According to rev-vdW-DF2, GeSiW(110) surface in I4mm (6.9 Å film) (remark: doubtful: it includes the strain energy of another functional's geometry) has a surface formation energy of 2.13 J/m2.